Simulation summary

| Formula | Symmetry | Case | Method | Remark | Result |
|---|---|---|---|---|---|
| Cr2Pd3Pt3 | Fmmm | without spin polarization | N12 | - | density of states within about 0.4 eV of the Fermi level 1.839 states/eV per atom |
| Ti2MoRh | P4/mmm | P4/mmm order with 67% unlike pairs | r²SCAN | doubtful | density of states within about 0.4 eV of the Fermi level 0.726 states/eV per atom; energy relative to the Fm-3m order -3.301 meV/atom |
| La4FeCuCo2Ge8 | Cm | (001)-plane biaxial strain: -3% | HSE06 | - | density of states within about 0.4 eV of the Fermi level 0.293 states/eV per atom; energy relative to the unstrained cell 19.77 meV/atom; mean in-plane stress, positive in tension -5.727 GPa |
| Hf2IrPtCu2Al2 | P-4m2 | - | MS0 | - | density of states within about 0.4 eV of the Fermi level 0.433 states/eV per atom |
| Zr3Ta4C7 | R3m | -4.5% (0001) biaxial strain, out-of-plane dimension fixed | GGA-PBEsol | - | density of states within about 0.4 eV of the Fermi level 0.256 states/eV per atom; energy relative to the unstrained cell 116.1 meV/atom; mean in-plane stress, positive in tension -38.99 GPa |
| NiVO4 | Imma | +1.2% biaxial strain in the (001) plane | GAM | - | density of states within about 0.4 eV of the Fermi level 0.487 states/eV per atom; spin polarisation near the Fermi level -11.59 %; largest spin moment on one atom 0.942 μB |
| In5Ga2As2Sb5 | R3m | at 1 GPa | r²SCAN | - | density of states within about 0.4 eV of the Fermi level 0.049 states/eV per atom |
| Sc3Hf2ZrRu3Ir3 | Imm2 | (010)-plane biaxial strain: -1.5% | GGA-PBEsol | - | density of states within about 0.4 eV of the Fermi level 0.320 states/eV per atom; energy relative to the unstrained cell 8.027 meV/atom; mean in-plane stress, positive in tension -5.382 GPa |